DFT results

Co1 Mn1 P2 (space group P4/mmm), at 6 GPa | PBEsol | elastic Debye temperature 583.4 K
Cs1 P1 Rb1 Sb1 Zn2 (space group P3̄m1) | AM05 | formation energy -0.31 eV/atom